When the (110) cubic NiVSi surface (F4̄3m) (film thickness 5.8 Å) is calculated with WC, the magnetic moment is 0.1 μB/atom.
We ran DFT (PBEsol) on orthorhombic GeSi₂C₂Sn (Imm2) and found that its volume is 15 Å³/atom.
When monoclinic Fe₂SSe (P2₁/m) is calculated with DFT-LDA (remark: doubtful: it includes the strain energy of another functional's geometry), the formation energy is -0.5 eV/atom.
We ran r²SCAN+rVV10 on rhombohedral Ti₂CN (R3̄m) and found that its density of states within about 0.4 eV of the Fermi level is 0.319 states/eV per atom.
When the (001) face of orthorhombic caesium telluride (Cs₂Te) (Pnma) (film thickness 5.7 Å) is calculated with DFT (PBEsol), the electron affinity is 0.9 eV. Experimentally, Cs2Te (Pnma) has an electron affinity of 0.2 eV (p-type).
We ran DFT (PBEsol) on monoclinic potassium tetraoxorhenate(VII) (KReO₄) (C2/c) and found that its lattice constant a is 8.081 Å, its lattice constant b is 12.49 Å and its lattice constant c is 5.714 Å.
We ran HSE06 hybrid DFT on a two-dimensional structure of monoclinic arsenic(III) selenide (As₂Se₃) (C2/m) (N = 2 layers) (remark: doubtful: the k-points may have missed a band edge, or a crossing of bands) and found that its ionization potential is 5.6 eV.
When the (010) monoclinic Bi₂Sb₂Se₃Te₃ surface (Cm) (film thickness 6.3 Å) is calculated with PET-MAD-S 1.6 (machine-learned potential), the surface energy is 0.3 J/m2.
When an Al-for-Pb substitution in orthorhombic PbRb₂O₃ (Cmc2₁) (1 of 6 replaced) is calculated with PET-OMat-S (machine-learned potential), the substitution energy is -3.5 eV.
We ran r2SCAN meta-GGA on a B-for-N substitution in hexagonal Nb₃HfC₂N₂ (P6̄m2) (1 of 8 replaced) and found that its substitution energy is 2.5 eV.
We ran DFT (PBEsol) on a (110) film of NiFe (about 10 Å thick, with Ru for the outermost Fe) and found that its mean distance to the nearest neighbour is 2.443 Å, its height between the outermost atoms is 8.866 Å and its distance from a replaced site to the nearest atom of the rest of the film is 2.486 Å.
We ran DFT (PBEsol) on the (101̄1) face of trigonal lithium zirconium nitride (Li₂ZrN₂) (P3̄m1) (film thickness 5.0 Å) and found that its surface energy is 1.4 J/m2.
We ran DFT (PBEsol) on the (101̄0) face of hexagonal germanium monotelluride (GeTe) (P6₃/mmc) (film thickness 7.4 Å) and found that its mean distance to the nearest neighbour is 2.780 Å, its distance between the film's outermost nuclei is 6.050 Å and its shortest distance between two atoms is 2.746 Å.
We ran DFT (PBE) on a slab model of the (100) surface of AlGaN₂ (t_film ≈ 10 Å, surface ∥ parent {11-20}_hex, Sb replacing the outermost Al) and found that its ionization potential is 5.1 eV.
When neutral antisite Sb on the As sublattice in trigonal Ge₂SbAsTe₅ (P3m1) (36-atom supercell, referenced to the pure elements) is calculated with rev-vdW-DF2, the formation energy is -0.2 eV.
When the (11-20) surface of CoPdNi (P3m1) (7.8 Å film) is calculated with r2SCAN meta-GGA, the work function is 4.4 eV.
We ran HSE06 hybrid DFT on a two-dimensional structure of Sn₃GeS₂Se₆ (remark: doubtful) and found that its electron affinity is 5.2 eV.
When a neutral S vacancy defect (site 4 of 7) in monoclinic Mo₄SeS₇ (Cm) (24-atom supercell, referenced to the pure elements) is calculated with DFT-LDA (remark: doubtful: it includes the strain energy of another functional's geometry), the formation energy is 3.8 eV.
When the (110) orthorhombic Ni₃Pd surface (Pmmm) (film thickness 8.3 Å) is calculated with r2SCAN meta-GGA, the work function is 4.9 eV.
When a neutral O vacancy defect (site 2 of 3) in monoclinic Si₂GeO₆ (C2) (36-atom supercell, referenced to the pure elements) is calculated with DFT (PBEsol), the formation energy is 5.4 eV.
When rhombohedral AlGaSc₂O₆ (R3) is calculated with TPSS, the energy of mixing from Ga3AlO6 and Sc3AlO6 in the R3 structure is 7.719 meV/atom.
We ran PET-OMat-S (machine-learned potential) on diamond-cubic germanium (Fd3̄m) and found that its shear modulus (Hill average) is 41.73 GPa, its Young's modulus (Hill average) is 100.1 GPa, its elastic constant C11 is 96.02 GPa, its elastic constant C12 is 35.33 GPa, its elastic constant C44 is 51.66 GPa and its Poisson's ratio (Hill average) is 0.200. In experiments on it, the shear modulus is 54.5 GPa (isotropic aggregate from single-crystal elastic constants), the Young's modulus is 132 GPa, the C11 is 128.35 GPa (single crystal, 298 K), the C12 is 49.23 GPa, the C44 is 67.3 GPa (single crystal, 298 K) and the Poisson's ratio is 0.278 (close to -s12/s11, cube-axis value).
When the (0001) face of hexagonal elemental tin (Sn) (P6₃/mmc) (H-passivated thin film, t = 3.8 Å) is calculated with DFT (PBE), the calculated smallest direct gap is 0.499 eV. In the lab, bulk Sn (α, Fd-3m) shows a band gap of 0.0 eV (0 K).
When the (010) monoclinic ZnHgCd₃Te₅ surface (Cm) (film thickness 6.8 Å) is calculated with HSE06@PBE, the calculated smallest direct gap is 2.086 eV.